Within r²SCAN, a neutral O vacancy in BiIrO₄ (P2₁/c, #14) (O-rich) is found to have a formation energy E_f of 1.90 eV.

Within r²SCAN+rVV10, a neutral Te vacancy in NaTmTe2 (R-3m) (Te-rich) is found to have a formation energy E_f of 4.45 eV.

Within r²SCAN, a neutral Ge vacancy in Ca₂Ge₇O₁₆ (P-4b2, #117) (Ge-rich) is found to have a formation energy E_f of 7.80 eV.

A neutral Ag vacancy in Ag2SiP2 (I-42d) (Ag-rich) was studied in r²SCAN, where its formation energy E_f equals 0.63 eV.

Within r²SCAN+rVV10, a neutral Pb vacancy in Pb3As2 (R-3m) (Pb-rich) is found to have a formation energy E_f of 0.97 eV.

Within r²SCAN, a neutral Cr vacancy in Cr₅Rh (P4/mmm, #123) (Cr-rich) is found to have a formation energy E_f of 1.54 eV.

Within r²SCAN, a neutral Co vacancy in Mn₅Co₂ (R-3m, #166) (Co-rich) is found to have a formation energy E_f of 1.83 eV.

Within r²SCAN, a neutral N vacancy in Sr₃Ga₃N₅ (P-1, #2) (N-rich) is found to have a formation energy E_f of 2.55 eV.

A neutral Ge vacancy in Ba₃GeO₅ (I4/mcm, #140) (Ge-rich) was studied in r²SCAN, where its formation energy E_f equals 9.27 eV.

Within r²SCAN, a neutral B vacancy in BaB₂Se₆ (Cmce, #64) (B-rich) is found to have a formation energy E_f of 2.08 eV.

Within r²SCAN, a neutral La vacancy in hexagonal lanthana (La-rich) is found to have a formation energy E_f of 12.33 eV.

Within r²SCAN, a neutral O vacancy in LiBiSi2O6 (C2/c) (O-rich) is found to have a formation energy E_f of 5.06 eV.